At the HSE06+SOC level, p-type transport in Ag(C4H4N2)(NO2) in No. 15 shows a thermopower at room temperature for a doping level of 1e+18 cm⁻³ of 641 μV/K, a thermopower at room temperature for a doping level of 1e+19 cm⁻³ of 443 μV/K, a thermopower at room temperature for a doping level of 1e+20 cm⁻³ of 249 μV/K and a thermopower at room temperature for a doping level of 1e+21 cm⁻³ of 79 μV/K.
According to r2SCAN, ordered ZnSn0.5Si0.5As2 in No. 82 has a calculated electronic band gap of 0.98 eV.
At the r²SCAN+rVV10 level, Ag3NbTe4 in P-43m (at 600 K) shows a third-order force as a percentage of the second-order force for classical thermal displacements of 29, a percentage contribution of four-phonon processes to the scattering of heat-carrying phonons of 42 and a percentage contribution of tunneling to thermal conductivity of 7.
At the r2SCAN level, In2ZnTe3S in No. 1 shows a refractive index n for polarisation along θ = 51° from z, φ = −135° from x of 2.743, a refractive index n for polarisation along θ = 49° from z, φ = 0° from x of 2.881 and a refractive index n for polarisation along θ = 66° from z, φ = 113° from x of 2.900.
At the HSE06+SOC level, ZnIn2Te4 in P-42m shows a S_undoped(600 K) of -522 μV/K and a S_undoped(900 K) of -390 μV/K.
According to PBEsol on HSE06 bands, electrons in Ca2SnO4 in Pbam has a 300 K effective mass for conductivity in the a direction of 0.43 m0, a b-axis conductivity mass at room temperature of 0.45 m0 and a conductivity effective mass m*_σ along c (T = 300 K) of 0.32 m0.
According to HSE06+SOC, Bi2OS2 in No. 129 has an intrinsic thermopower at room temperature with a scattering rate proportional to the density of states of -266 μV/K, an intrinsic thermopower at 600 K with a scattering rate proportional to the density of states of -119 μV/K and an intrinsic thermopower at 900 K with a scattering rate proportional to the density of states of -81 μV/K.
According to HSE06+SOC, p-type transport in P2TeSe6 in No. 146 has a thermopower at 900 K for a doping level of 1e+18 cm⁻³ of 745 μV/K, a thermopower at 900 K for a doping level of 1e+19 cm⁻³ of 548 μV/K, a thermopower at 900 K for a doping level of 1e+20 cm⁻³ of 350 μV/K and a thermopower at 900 K for a doping level of 1e+21 cm⁻³ of 154 μV/K.
According to r2SCAN, Zn4Pd4La3 in No. 71 has a pressure shift rate of the highest-frequency vibrational mode of 3.7 cm-1/GPa, a mode gamma of the highest-energy phonon of 1.71, a min. Grüneisen γ (modes ≥ 50 cm-1) of 0.4 and an elastic bulk modulus of 86 GPa.
At the r²SCAN and r²SCAN+rVV10 level, SiP in No. 166 shows a maximum polar-mode LO frequency ω_LO of 508 cm⁻¹.
At the HSE06 level, SnCaO3 in No. 14 shows an electronic dielectric constant of 3.60, a refractive index of 1.90, a birefringence of 0.052, a below-bandgap Fresnel reflectance of 0.096 and an α_el of 7.15 Å³ per formula unit.
According to HSE06+SOC, holes in Y2O2(O2) in C2/m has a thermopower at 600 K for a doping level of 1e+18 cm⁻³ of 801 μV/K, a thermopower at 600 K for a doping level of 1e+19 cm⁻³ of 603 μV/K, a thermopower at 600 K for a doping level of 1e+20 cm⁻³ of 405 μV/K and a thermopower at 600 K for a doping level of 1e+21 cm⁻³ of 213 μV/K.
According to HSE06, AlIn3O6 in No. 148 has an electronic dielectric constant of 3.80, a refractive index of 1.95, a birefringence of 0.024, a below-bandgap Fresnel reflectance of 0.103 and an α_el of 13.6 Å³ per formula unit.
At the HSE06+SOC level, electron carriers in NbCaO4 in No. 2 shows a thermopower at room temperature for a doping level of 1e+18 cm⁻³ of -678 μV/K, a thermopower at room temperature for a doping level of 1e+19 cm⁻³ of -480 μV/K, a thermopower at room temperature for a doping level of 1e+20 cm⁻³ of -284 μV/K and a thermopower at room temperature for a doping level of 1e+21 cm⁻³ of -106 μV/K.
At the r²SCAN+SOC level, AuAsSe in No. 29 (remark: The undoped crystal's own electrons and holes change the coefficient by 10 μV/K or more up to 10¹⁹ per cm³ at 600 K and up to 10¹⁹ at 900 K, and the second set's often at heavier doping and lower temperature too. Those values, of which some even have their sign reversed, hang on the gap, and on giving electrons and holes the same relaxation time. r2SCAN usually makes a gap too narrow. HSE06 gives these bands a gap of 0.71 eV) shows an undoped electrical conductivity over relaxation time along the a axis at room temperature of 0.00057 ×10¹⁸ per Ω m s, an undoped electrical conductivity over relaxation time along the a axis at 600 K of 0.12 ×10¹⁸ per Ω m s, an undoped electrical conductivity over relaxation time along the a axis at 900 K of 0.90 ×10¹⁸ per Ω m s, an intrinsic σ/τ along b at room temperature of 0.00034 ×10¹⁸ per Ω m s, an intrinsic σ/τ along b at 600 K of 0.080 ×10¹⁸ per Ω m s and an intrinsic σ/τ along b at 900 K of 0.64 ×10¹⁸ per Ω m s.
At the r2SCAN level, PtMg2Sr in No. 63 shows a root-mean-square displacement of Sr along one axis at 298 K of 0.112 Å, a root-mean-square displacement of Mg along one axis at 298 K of 0.111 Å and a root-mean-square displacement of Pt along one axis at 298 K of 0.102 Å.
At the HSE06 level, TaSbO5 in No. 15 shows an electronic dielectric constant of 4.25, a refractive index of 2.06, a birefringence of 0.169, a below-bandgap Fresnel reflectance of 0.120 and an α_el of 10.6 Å³ per formula unit.
According to r²SCAN+SOC, Ba3TeS2 in No. 164 has a S_undoped(900 K) of -645 μV/K.
According to r2SCAN, DySeO3Cl in No. 62 (remark: 4f levels left out) has an energy above the ground-state hull of 0.0 meV/atom and a density ρ of 4.86 g cm⁻³.
At the r2SCAN level, WY2O6 in No. 19 shows a Δa/a (%) per 1% ΔV/V of 0.29, a Δb/b (%) per 1% ΔV/V of 0.34 and a Δc/c_0 in percent at a ΔV/V_0 of 1% of 0.38.
According to PBEsol, Pt5Co3 in No. 123 has a resistivity ρ at 300 K of 4.5 μΩ-cm.
According to r2SCAN, orthorhombic CoP (remark: without LO-TO splitting) has a highest-frequency Γ mode without LO–TO splitting of 446 cm⁻¹.
According to r2SCAN, HoOCl in No. 129 (300 K) has a 50% quantile of the κ_L-weighted phonon frequency distribution of 84 cm⁻¹ and a 90% quantile of the κ_L-weighted phonon frequency distribution of 440 cm⁻¹.
According to r²SCAN+SOC, electron carriers in Ba4B2ON4 in No. 64 has a thermopower at room temperature for a doping level of 1e+18 cm⁻³ of -637 μV/K, a thermopower at room temperature for a doping level of 1e+19 cm⁻³ of -439 μV/K, a thermopower at room temperature for a doping level of 1e+20 cm⁻³ of -244 μV/K and a thermopower at room temperature for a doping level of 1e+21 cm⁻³ of -59 μV/K.
According to r2SCAN, TaEuO4 in No. 13 (600 K) has a median mean free path (MFP) of heat-conducting phonons of 14 nm, a median v_g (heat carriers) of 2.7 km/s and a median phonon lifetime (heat-carrying modes) of 4.7 ps.
According to r2SCAN, Ga2Ni6Y3 in No. 229 has a resistivity temperature coefficient α at room temperature of 0.36 % per K, an electrical resistivity at 77 K of 16 μΩ-cm, a 300 K resistivity of a 8 nm line along the most conductive of the three axes of 140 μΩ-cm, a current-weighted electron mean free path at room temperature of 3.5 nm, a transport relaxation time τ_tr (Drude model, 300 K) of 11 fs and an electronic contribution to the thermal conductivity at room temperature (Wiedemann–Franz law) of 7.4 W m⁻¹ K⁻¹.
According to r2SCAN, Ag2Ca in No. 74 has a plasma energy ħω_p of 5.3 eV, a ⟨v_F²⟩^(1/2) of 0.84 ×10⁶ m/s, a spin-summed Fermi-level DOS of 0.34 per eV per atom, an EPC constant λ of 0.19, a transport e-ph coupling strength (λ_tr) of 0.18 and a phonon energy ħω where cumulative λ_tr(ω) reaches λ_tr/2 of 9.7 meV.
According to r2SCAN, Th3P4 in No. 220 (remark: signs depend on the cell's orientation) has a piezoelectric strain constant d14 of -8.3 pC/N.
According to HSE06+SOC, electron carriers in Zn2BO4H in No. 4 has a thermopower at 900 K for a doping level of 1e+18 cm⁻³ of -542 μV/K, a thermopower at 900 K for a doping level of 1e+19 cm⁻³ of -345 μV/K and a thermopower at 900 K for a doping level of 1e+20 cm⁻³ of -162 μV/K.
According to r²SCAN+U, Mn2Ba3O6 in No. 139 (300 K) has a single-grain lattice thermal conductivity κ_l (a axis, 100 nm grain) of 3.5 W m⁻¹ K⁻¹, a lattice thermal conductivity along the b axis within a single 100 nm grain of 3.5 W m⁻¹ K⁻¹ and a grain-interior phonon thermal conductivity parallel to c at 100 nm grain size of 1.9 W m⁻¹ K⁻¹.
According to r²SCAN+SOC, p-type transport in Cr2MoSi6 in No. 21 (remark: The undoped crystal's own electrons and holes change the coefficient by 10 μV/K or more up to 10¹⁹ per cm³ at 600 K and up to 10²⁰ at 900 K, and the second set's often at heavier doping and lower temperature too. Those values hang on the gap, and on giving electrons and holes the same relaxation time. HSE06 gives these bands a gap of 1.10 eV) has a thermopower at 900 K for a doping level of 1e+18 cm⁻³ of 88 μV/K, a thermopower at 900 K for a doping level of 1e+19 cm⁻³ of 144 μV/K, a thermopower at 900 K for a doping level of 1e+20 cm⁻³ of 302 μV/K and a thermopower at 900 K for a doping level of 1e+21 cm⁻³ of 174 μV/K.
At the r²SCAN+SOC level, p-type transport in RuSr2H6 in No. 225 (remark: The holes are so heavy that they may hop rather than move in bands, which the calculation assumes) shows a maximum PF/τ at room temperature of 3.5 ×10¹⁰ W/(m K² s), a maximum PF/τ at 600 K of 4.6 ×10¹⁰ W/(m K² s) and a maximum PF/τ at 900 K of 6.0 ×10¹⁰ W/(m K² s).